c-Si, germanium–carbon complex (Ge_Si–C_i), charge -1, spin 1/2, about Cs symmetry, nucleus: Si with 4 Si at 2.37 to 2.44 Å, 3.37 Å from the atom with the most spin
functional: r2SCAN on HSE06 geometries
net spin within the atom's Voronoi cell: 0.035 electrons